First-principles data

Compound	Symmetry	System	Theory	Remark	Result
As<sub>3</sub>GeInZn	Cm	electrons	r2SCAN + SOC	The undoped crystal's own electrons and holes change the coefficient by 10 μV/K or more up to 10¹⁸ per cm³ at 300 K, up to 10¹⁹ at 600 K and up to 10²⁰ at 900 K, and the second set's often at heavier doping and lower temperature too. Those values hang on the gap, and on giving electrons and holes the same relaxation time. r2SCAN usually makes a gap too narrow. HSE06 gives these bands a gap of 0.25 eV	S (900 K, doping 1e+18 cm⁻³) -64 μV K⁻¹; S (900 K, doping 1e+19 cm⁻³) -97 μV K⁻¹; S (900 K, doping 1e+20 cm⁻³) -152 μV K⁻¹
ordered PbZr<sub>0.5</sub>Ti<sub>0.5</sub>O<sub>3</sub>	P4mm	electrons	r2SCAN + SOC	-	S (900 K, doping 1e+18 cm⁻³) -694 μV K⁻¹; S (900 K, doping 1e+19 cm⁻³) -497 μV K⁻¹; S (900 K, doping 1e+20 cm⁻³) -309 μV K⁻¹; S (900 K, doping 1e+21 cm⁻³) -143 μV K⁻¹
Bi<sub>2</sub>Ca<sub>2</sub>O<sub>5</sub>	P-1	electrons	HSE	-	S (900 K, doping 1e+18 cm⁻³) -690 μV K⁻¹; S (900 K, doping 1e+19 cm⁻³) -492 μV K⁻¹; S (900 K, doping 1e+20 cm⁻³) -292 μV K⁻¹; S (900 K, doping 1e+21 cm⁻³) -82 μV K⁻¹
CuSnTm	P6<sub>3</sub>/mmc	holes	r2SCAN + SOC	The undoped crystal's own electrons and holes change the coefficient by 10 μV/K or more up to 10²¹ per cm³ at 300 K, up to 10²¹ at 600 K and up to 10²¹ at 900 K, and the second set's often at heavier doping and lower temperature too. Those values, of which some even have their sign reversed, hang on the overlap, and on giving electrons and holes the same relaxation time. r2SCAN can close a real gap. In the DFT code and without spin-orbit coupling, HSE06 gives these bands no gap	S (900 K, doping 1e+18 cm⁻³) -5 μV K⁻¹; S (900 K, doping 1e+19 cm⁻³) -5 μV K⁻¹; S (900 K, doping 1e+20 cm⁻³) -5 μV K⁻¹; S (900 K, doping 1e+21 cm⁻³) -3 μV K⁻¹
ordered SiSe<sub>1.5</sub>S<sub>0.5</sub>	Cm	electrons	HSE06 + SOC	-	S (900 K, doping 1e+18 cm⁻³) -631 μV K⁻¹; S (900 K, doping 1e+19 cm⁻³) -433 μV K⁻¹; S (900 K, doping 1e+20 cm⁻³) -242 μV K⁻¹; S (900 K, doping 1e+21 cm⁻³) -95 μV K⁻¹
Ba<sub>4</sub>N<sub>4</sub>V	P-1	holes	r2SCAN + SOC	The undoped crystal's own electrons and holes change the coefficient by 10 μV/K or more up to 10¹⁹ per cm³ at 300 K, up to 10²⁰ at 600 K and up to 10²⁰ at 900 K, and the second set's often at heavier doping and lower temperature too. Those values, of which some even have their sign reversed, hang on the gap, and on giving electrons and holes the same relaxation time. r2SCAN usually makes a gap too narrow. HSE06 gives these bands a gap of 0.36 eV	S (900 K, doping 1e+18 cm⁻³) -8 μV K⁻¹; S (900 K, doping 1e+19 cm⁻³) -2 μV K⁻¹; S (900 K, doping 1e+20 cm⁻³) 50 μV K⁻¹; S (900 K, doping 1e+21 cm⁻³) 70 μV K⁻¹
NASICON-type NaO<sub>12</sub>P<sub>3</sub>Ti<sub>2</sub>	-	electrons	HSE06 + SOC	The electrons are so heavy that they may hop rather than move in bands, which the calculation assumes	S (900 K, doping 1e+18 cm⁻³) -869 μV K⁻¹; S (900 K, doping 1e+19 cm⁻³) -671 μV K⁻¹; S (900 K, doping 1e+20 cm⁻³) -473 μV K⁻¹; S (900 K, doping 1e+21 cm⁻³) -277 μV K⁻¹
GeO<sub>5</sub>PtSr	C2/c	electrons	HSE06 + SOC	-	S (900 K, doping 1e+18 cm⁻³) -644 μV K⁻¹; S (900 K, doping 1e+19 cm⁻³) -447 μV K⁻¹; S (900 K, doping 1e+20 cm⁻³) -255 μV K⁻¹; S (900 K, doping 1e+21 cm⁻³) -105 μV K⁻¹